CuPt₄Ni₄ (I4/mmm) was studied in DFT (r2SCAN), where its η of the EFG at Ni equals 0.01, its principal component of the electric field gradient at the platinum site equals -4.82 ×10²¹ V/m² and its η of the EFG at Pt equals 0.98. Within DFT (r2SCAN), IrNiVNb (Pmmm) is found to have a η of the EFG at V of 0.03. NiRuIr3 (P21/m) was studied in DFT (r2SCAN), where its η of the EFG at Ni equals 0.15. Within DFT (r2SCAN), Au₄Ti (Immm) is found to have a η of the EFG at Ti of 0.16. Within r²SCAN+rVV10, Ba8SbP4 (C2/m) is found to have a η of the EFG at Sb of 0.11. CuIrLaCa (Amm2) was studied in DFT (r2SCAN), where its η of the EFG at La equals 0.90. Ga₂Pt₂Pd (C2/m) was studied in DFT (r2SCAN), where its η of the EFG at Pd equals 0.11, its principal component of the electric field gradient at the platinum site equals 15.2 ×10²¹ V/m² and its η of the EFG at Pt equals 0.40. CoIr3 (C2/m) was studied in DFT (r2SCAN), where its η of the EFG at Co equals 0.13. NbMoRhPt (Pmmm) was studied in DFT (r2SCAN), where its η of the EFG at Nb equals 0.43, its principal component of the electric field gradient at the molybdenum site equals 1.67 ×10²¹ V/m² and its η of the EFG at Mo equals 0.56. TaMnNiPt (Pmmm) was studied in DFT (r2SCAN), where its η of the EFG at Ni equals 0.08. Within DFT (r2SCAN), Nb3MoIr4 (Pmmm) is found to have a η of the EFG at Mo of 0.15 and a maximum molybdenum nuclear quadrupole resonance (NQR) frequency of 0.236 MHz. Within DFT (r2SCAN), AuNiMn (Cmcm) is found to have a η of the EFG at Mn of 0.69. La3Ir2In4 (P-6) was studied in DFT (r2SCAN), where its η of the EFG at La equals 0.39. Within DFT (r2SCAN), Mo2Rh5Pt2 (C2/m) is found to have a η of the EFG at Mo of 0.34, a principal component of the electric field gradient at the platinum site of 5.95 ×10²¹ V/m² and a η of the EFG at Pt of 0.25. Within DFT (r2SCAN), FeRh2Pt8 (C2/m) is found to have a η of the EFG at Fe of 0.27 and a η of the EFG at Rh of 0.02. Within DFT (r2SCAN), ZnAuRuSc (Pmmm) is found to have a η of the EFG at Ru of 0.07. Within r²SCAN+rVV10, C₁₁H₈AuCl₂N (Cc) is found to have a η of the EFG at N of 0.33, a principal component of the electric field gradient at the gold site of 21.1 ×10²¹ V/m² and a η of the EFG at Au of 0.44. BiSbTe₃ (P2/m) was studied in r²SCAN+rVV10, where its η of the EFG at Bi equals 0.11, its principal component of the electric field gradient at the antimony site equals -0.31 ×10²¹ V/m² and its η of the EFG at Sb equals 0.15. MnCO₅ (P1) was studied in r²SCAN+U+rVV10, where its η of the EFG at Mn equals 0.15. Within DFT (r2SCAN), IrVZr (Imma) is found to have a η of the EFG at V of 0.16. AgPt₅Ca₆ (Cmmm) was studied in DFT (r2SCAN), where its η of the EFG at Ag equals 0.02. PtNi₂Co₂ (C2/m) was studied in DFT (r2SCAN), where its η of the EFG at Ni equals 0.34. Within DFT (r2SCAN), PtRuMoV (Pmmm) is found to have a η of the EFG at Mo of 0.11. AgIrS₂O₈ (C2/m) was studied in DFT (r2SCAN), where its η of the EFG at S equals 0.19. Ir₃RuSi₂ (Pmc2₁) was studied in DFT (r2SCAN), where its η of the EFG at Ru equals 0.53. Within DFT (r2SCAN), Ir₅RhMg₂B₂ (P4/mbm) is found to have a η of the EFG at B of 0.27. Os-189 Moessbauer spectrometry of OsNi₃Ce₂Si₄ (P4̄m2) was studied in DFT (r2SCAN), where its η of the EFG at Os equals 0.00. Ir₄La₂LiGe₃ (P4̄m2) was studied in DFT (r2SCAN), where its η of the EFG at La equals 0.25. CaLa3Ir (P-1) was studied in DFT (r2SCAN), where its η of the EFG at Ca equals 0.49, its principal component of the electric field gradient at the iridium site equals -28.8 ×10²¹ V/m² and its η of the EFG at Ir equals 0.11. Within DFT (r2SCAN), IrPaS₄ (Cccm) is found to have a η of the EFG at Pa of 0.69, a principal component of the electric field gradient at the iridium site of -5.89 ×10²¹ V/m², a η of the EFG at Ir of 0.51, an absolute value of eQV_zz/h at the iridium nucleus of 116 MHz and a maximum iridium nuclear quadrupole resonance (NQR) frequency of 60.6 MHz. Within r²SCAN+rVV10, PdPt3Te8 (C2/m) is found to have a η of the EFG at Pd of 0.16. Within DFT (r2SCAN), ZnSr₄Ba (P4/mmm) is found to have a η of the EFG at Ba of 0.00 and a η of the EFG at Zn of 0.00.